DFT results

Calculations on Pb at the Al position in tetragonal AlPt3 [P4/mbm, No. 127] (site fraction 1/8) with PBEsol (remark: doubtful: the cells may differ in a second way, such as a distortion that only some of them made, so their differences needn't come from the stated change) yield a mean dopant–neighbour distance over the 10 closest atoms of 2.828 Å.
With HSE06, we obtain for the (010) surface of PdIn2 [Fddd] (12.3 Å film) a work function Φ of 3.98 eV.
With rev-vdW-DF2, we obtain for a (110) slab of Ru5Ti4Ge [P4/mmm, No. 123] (8.6 Å slab) (remark: doubtful: it includes the strain energy of another functional's geometry) a specific surface energy of 2.46 J m-2.
Calculations on NaP2SbS6 [P21, No. 4] with TM yield a theoretical largest gap near E_F of 2.351 eV and a theoretical HOMO-LUMO gap of 2.351 eV.
With HISS, we obtain for a (001) film of SnCaBa (thickness of about 10 Å, with substitution of the outermost Ba by Sr) a CBM depth below vacuum of 2.19 eV.
With r2SCAN+SOC, we obtain for Pb at the In position in InLa2Ge2 [P4/mbm, No. 127] (site fraction 1/6) (remark: doubtful: it includes the strain energy of another functional's geometry) a ΔE_sub of 0.05 eV.
With vdW-DF2, we obtain for a neutral As vacancy (next to 4 In) in In5Ga3As8 [P3m1] (32-atom cell) (remark: doubtful) a total magnetization of the cell of 0.073 μ_B and a largest single-site spin moment (m_max) of 0.005 μ_B.
With vdW-DF2, we obtain for the neutral Ge self-interstitial in Ni7PdGe2Si6 [Pm, No. 6] (pure-element reservoirs, 32-atom supercell) (remark: doubtful: it includes the strain energy of another functional's geometry) a defect formation energy of 6.21 eV.
Calculations on Sc at the Ti position in PtFeTi2 [P4/mmm, No. 123] (site fraction 1/16) with HSE06 yield a N(E) within ~0.4 eV of E_F of 0.532 states/eV per atom.
With r²SCAN, we obtain for a (100) slab of FeHfGe [I4/mmm, No. 139] (7.5 Å slab) (remark: doubtful: it includes the strain energy of another functional's geometry) a specific surface energy of 2.43 J m-2.
Calculations on a neutral Te vacancy (next to 2 Ga) in BiSb2GaTe6 [P1] (30-atom cell) with r2SCAN+D3(BJ) yield a mean outward relaxation of the nearest neighbours around the defect of 1.201 Å and a maximum change in position of a host atom of 1.274 Å.
With optB88-vdW, we obtain for Sr4SbBr5 [C2/m, No. 12] a directionally averaged hole effective mass (harmonic mean) of 0.545 mₑ.
With MACE-MPA-0 (machine-learned potential), we obtain for RhLa3O7 [Cmcm, No. 63] an arithmetic mean of the Voigt and Reuss shear moduli of 48.00 GPa, an E_Hill of 124.9 GPa, a highest Γ-point phonon frequency of the simulation cell of 539.7 cm⁻¹, a ν_H of 0.301, a polycrystalline P-wave velocity of 5.071 km/s and a v_t (polycrystal) of 2.706 km/s.
Calculations on cubic SnSrO3 [Pm-3m, No. 221] with r²SCAN yield a bulk modulus B_0 of 166 GPa.
With r²SCAN, we obtain for a sheet of AlAuClBr3 (remark: doubtful) a VBM depth below vacuum of 6.95 eV.
Calculations on a (101) slab of ordered SrMg0.8Zn0.2 [P4/mmm, No. 123] (11.9 Å slab) with PBEsol yield a N(E) within ~0.2 eV of E_F of 0.972 states/eV per atom.